DFT results

Formula & Symmetry & Method & Largest atomic moment [μB] & Magnetisation [T] & Size of the spin polarisation at Fermi level [%] & Lead of parallel spins over the best other order [meV per magnetic atom] \\
\hline
UGe3 & C2/m & r2SCAN & 2.14 & 0.00 & 0.00 & -17.9 \\